r2SCAN+rVV10+SOC predicts that MgSnS2 (space group P63mc) has a formation energy of -0.99 eV per atom. MACE-MPA-0 (machine-learned potential) gives SrCa3SiGeO8 (space group C2) a bulk modulus of 89 GPa.